| compound | space group | system | functional | work function [eV] | experiment |
|---|---|---|---|---|---|
| Al2AsSb | Cm | (010) surface, 5.3 Å film | DFT-LDA | 4.18 | - |
| CoNiAl₂ | P4/mmm, #123 | (110) facet, film 6.0 angstroms in thickness | GGA-PBE | 4.81 | - |
| Ga₂BAsSb₂ | Imm2, #44 | (100) facet, film 5.9 angstroms in thickness | r2SCAN meta-GGA | 4.73 | - |
| Ni2GeSi | Pmc21 | (010) surface, 5.6 Å film | GGA-PBEsol | 4.50 | - |
| half-Heusler MgNiBi | F-43m, #216 | (110) facet, film 8.9 angstroms in thickness | GGA-PBE | 4.15 | - |
| Mo₂CoS₄ | C2/m, #12 | (001) facet, film 16.1 angstroms in thickness | GGA-PBE | 5.01 | - |
| AgCuAl₃ | P3m1, #156 | (11-20) facet, film 6.3 angstroms in thickness | GGA-PBEsol | 4.56 | - |
| PtBi₂ (platinum dibismuthide) | I4/mmm, #139 | (100) facet, film 5.1 angstroms in thickness | GGA-PBEsol | 4.08 | - |
| InBi (indium bismuthide) | - | thin (100)-oriented layer, ~10 Å thick, outermost Bi replaced by P | PBEsol+D3(BJ) | 4.42 | - |
| S (sulfur) | Cmmm, #65 | (001) facet, film 12.9 angstroms in thickness | PBE+D3(BJ) | 5.75 | S (Fddd): work function 5.4 eV |
| CaCo₂P₂ | I4/mmm, #139 | (100) facet, film 5.7 angstroms in thickness | GGA-PBEsol | 4.05 | - |
| η-AuSn₄ | Ccce, #68 | (001) facet, film 6.6 angstroms in thickness | GGA-PBEsol | 4.06 | - |
| MnP-type platinum monogermanide | - | (001) facet, film 9.2 angstroms in thickness | DFT-LDA | 4.91 | - |
| ω-titanium | - | (10-10) facet, film 14.5 angstroms in thickness | GGA-PBE | 3.49 | Ti (P63/mmc): work function 4.1 eV (polycrystal, preferred literature value) |
| ordered Sb₂S₁.₅Te₁.₅ | - | neutral Sb antisite on the S site (6-fold site) in a sheet, 20-atom supercell | PBE+D3(BJ) | 5.15 | - |
| CrB-type nickel monoboride | - | (100) facet, film 5.8 angstroms in thickness | GGA-PBEsol | 5.18 | - |